First-principles data

Within PET-OMAD-S (machine-learned potential), TiNb2Mo3 (P4/mmm) is found to have a lowest q = 0 optical phonon frequency ν_opt (minus sign if imaginary) of 72.24 cm^-1.
Within HSEsol, Sc2IrCu (Fm-3m) is found to have a density of states within about 0.2 eV of the Fermi energy of 0.408 states/eV per atom and a Fermi velocity averaged over the Fermi surface of 6.360 10⁵ m/s.
Within rVV10, the Ta-Ti-Mo-Al compound TaTi₂Mo₃Al₂ (C2) is found to have a density of states within about 0.2 eV of the Fermi energy of 1.157 states/eV per atom.
Within vdW-DF-cx, the Co-Pd-Ni compound CoPdNi₄ (F-43m) is found to have an atomic volume of 11.5 A^3/atom.
silicon-III (strained +1.8% in shear between [001] and [110]) was studied in MACE-MPA-0 (machine-learned potential), where its energy difference ΔE with respect to the unstrained lattice equals 0.987 meV per atom and its τ_shear equals 0.948 GPa.
Within OFR2, the Ni-In compound NiIn₂ (Fm-3m) is found to have a calculated band gap E_g of 0.00 eV.
Within HSE, Cs3O4F (I4/mmm) is found to have a density of states within about 0.2 eV of the Fermi energy of 1.195 states/eV per atom.
Within vdW-DF3-opt2, the calcium magnesium oxide CaMg₇O₈ (P3m1) is found to have a CBM effective mass of 0.35 m0.